Simulation summary

CHGNet 0.3.0 (machine-learned potential) gives an ultrathin sheet of BrOV (uniaxial strain εxx = +4%, x ∥ shortest lattice vector) an E(ε) − E(0) of 5.693 meV atom⁻¹ and a σ2D (uniaxial, tensile positive) of 2.154 N/m.
GGA-PBEsol predicts that Ge5Si9 in Imm2 (+3.38% shear strain between [100] and [001]) has an E(ε) − E(0) of 5.195 meV atom⁻¹ and a tangential stress of 2.351 GPa.
SevenNet-0 (machine-learned potential) predicts that PtCuAl2 in P21 (+2.4% shear strain between [100] and [010]) has an E(ε) − E(0) of 0.775 meV atom⁻¹ and a tangential stress of 0.702 GPa.
GGA-PBEsol gives BCo in Pnma (ε_[100] = -1.2%, uniaxial) an E(ε) − E(0) of 1.099 meV atom⁻¹ and a uniaxial tensile stress (negative in compression) of -3.792 GPa.
GFN1-xTB (tight binding) predicts that Co2NiSi6 in P-3m1 (-1.5% biaxial strain parallel to (0001)) has an E(ε) − E(0) of 4.893 meV atom⁻¹ and a half-trace of the in-plane stress tensor (compression negative) of -3.769 GPa.
GGA-PBEsol predicts that LaTaN2O in Fmmm (-1% uniaxial strain along [010]) has an E(ε) − E(0) of 1.373 meV atom⁻¹ and a uniaxial tensile stress (negative in compression) of -3.274 GPa.
GGA-PBEsol gives As5Ga8In2Sb5 in Cm (-2% biaxial strain parallel to (001)) (remark: doubtful) an E(ε) − E(0) of 7.353 meV atom⁻¹.
MACE-MPA-0+D3(BJ) (machine-learned potential) gives Al2LaLuO6 in R32 (ε_[0001] = +2%, uniaxial) an E(ε) − E(0) of 4.373 meV atom⁻¹ and a uniaxial tensile stress (negative in compression) of 6.633 GPa.
GFN1-xTB (tight binding) predicts that AlGa3P4 in P-43m (+1.5% biaxial strain parallel to (001)) has an E(ε) − E(0) of 3.151 meV atom⁻¹ and a half-trace of the in-plane stress tensor (compression negative) of 1.517 GPa.
MACE-MPA-0 (machine-learned potential) gives an ultrathin sheet of HfNPPb (ε_biax = +3% in plane) an E(ε) − E(0) of 17.49 meV atom⁻¹ and an average in-plane stress σ2D (+ tensile, − compressive) of 3.472 N/m.
GGA-PBE gives hexagonal La2O3 in P-3m1 (+3% biaxial strain in the (0001) plane) an E(ε) − E(0) of 18.46 meV atom⁻¹ and a half-trace of the in-plane stress tensor (compression negative) of 5.781 GPa.
CHGNet 0.3.0 (machine-learned potential) gives rutile F2Ni in P42/mnm (+3% biaxial strain parallel to (001)) an E(ε) − E(0) of 5.988 meV atom⁻¹ and a half-trace of the in-plane stress tensor (compression negative) of 2.822 GPa.
GGA-PBEsol predicts that LiInSn2O6 in Pmm2 (-1.5% biaxial strain in the (001) plane) has an E(ε) − E(0) of 4.685 meV atom⁻¹ and a half-trace of the in-plane stress tensor (compression negative) of -3.458 GPa.
EAM (force field) gives CoNiPt2 in Cmmm (+2% biaxial (010) strain at constant perpendicular cell length) an E(ε) − E(0) of 14.84 meV atom⁻¹ and a half-trace of the in-plane stress tensor (compression negative) of 9.028 GPa.
SevenNet-l3i5 (machine-learned potential) gives As2Cu2O7 in C2 (+1% biaxial strain parallel to (100)) (remark: not the ground state) an E(ε) − E(0) of 0.903 meV atom⁻¹ and a half-trace of the in-plane stress tensor (compression negative) of 1.088 GPa.
GGA-PBE predicts that hexagonal Cl3La in P63/m (-1.6% biaxial strain parallel to (0001)) has an E(ε) − E(0) of 1.774 meV atom⁻¹ and a half-trace of the in-plane stress tensor (compression negative) of -0.664 GPa.
PET-OMat-S (machine-learned potential) gives Ga3AlN2P2 in P3m1 (-2% biaxial strain in the (11-20) plane) an E(ε) − E(0) of 8.973 meV atom⁻¹ and a half-trace of the in-plane stress tensor (compression negative) of -4.472 GPa.
MACE-MPA-0 (machine-learned potential) predicts that Ta6C2N in P312 (+1.5% biaxial strain in the (0001) plane) has an E(ε) − E(0) of 8.175 meV atom⁻¹ and a half-trace of the in-plane stress tensor (compression negative) of 6.205 GPa.
LDA gives GeSi2Sn in P-4m2 (-1% biaxial strain parallel to (110)) an E(ε) − E(0) of 1.929 meV atom⁻¹ and a half-trace of the in-plane stress tensor (compression negative) of -1.317 GPa.
SevenNet-0 (machine-learned potential) gives Co4Hf4Si7 in I4/mmm (+3% biaxial (001) strain at constant perpendicular cell length) an E(ε) − E(0) of 32.27 meV atom⁻¹ and a half-trace of the in-plane stress tensor (compression negative) of 11.43 GPa.
GGA-PBEsol predicts that Al2AsSb in Pmn21 (ε_[010] = -4.5%, uniaxial) has an E(ε) − E(0) of 16.18 meV atom⁻¹ and a uniaxial tensile stress (negative in compression) of -4.500 GPa.
PET-OMAD-S+D3(BJ) (machine-learned potential) gives Al2As3GaInP in Pm (+1% biaxial strain parallel to (001)) an E(ε) − E(0) of 1.946 meV atom⁻¹ and a half-trace of the in-plane stress tensor (compression negative) of 1.361 GPa.
r²SCAN predicts that As5In6P in Pm (+1.5% [001]/[100] shear strain) has an E(ε) − E(0) of 0.493 meV atom⁻¹ and a tangential stress of 0.380 GPa.
r²SCAN gives AlInN5Sc3 in Cm (+2.4% biaxial strain parallel to (100)) (remark: doubtful) an E(ε) − E(0) of 16.61 meV atom⁻¹.
MACE-MPA-0 (machine-learned potential) predicts that Ge3Mo2Si5W2 in Pm (ε_[010] = +3%, uniaxial) has an E(ε) − E(0) of 17.37 meV atom⁻¹ and a uniaxial tensile stress (negative in compression) of 12.68 GPa.
PET-OMat-S (machine-learned potential) gives 3C-CSi (-0.5% biaxial strain parallel to (111)) an E(ε) − E(0) of 0.938 meV atom⁻¹ and a half-trace of the in-plane stress tensor (compression negative) of -2.908 GPa.
PBE+D3(BJ) gives MoSe5Te3W3 in Pm (+3.6% [010]/[001] shear strain) an E(ε) − E(0) of 2.158 meV atom⁻¹ and a tangential stress of 0.874 GPa.
PET-MAD-S 1.6 (machine-learned potential) gives BaBi2CaGa2 in P2/m (ε_[100] = +2.4%, uniaxial) an E(ε) − E(0) of 2.267 meV atom⁻¹ and a uniaxial tensile stress (negative in compression) of 0.962 GPa.
PET-MAD-S 1.6 (machine-learned potential) gives Ge2Si3 in R3m (+3.6% shear strain between [11-20] and [0001]) an E(ε) − E(0) of 3.606 meV atom⁻¹ and a tangential stress of 1.546 GPa.
LDA gives GeSi3 in P3m1 (-1% biaxial strain parallel to (10-10)) an E(ε) − E(0) of 2.729 meV atom⁻¹ and a half-trace of the in-plane stress tensor (compression negative) of -2.216 GPa.
CHGNet 0.3.0 (machine-learned potential) predicts that F4KNaNi in Fmm2 (-1.5% biaxial (001) strain at constant perpendicular cell length) has an E(ε) − E(0) of 2.486 meV atom⁻¹ and a half-trace of the in-plane stress tensor (compression negative) of -2.055 GPa.
GGA-PBEsol predicts that Na2Nb3S6 in R32 (ε_[0001] = -1%, uniaxial) has an E(ε) − E(0) of 0.644 meV atom⁻¹ and a uniaxial tensile stress (negative in compression) of -0.848 GPa.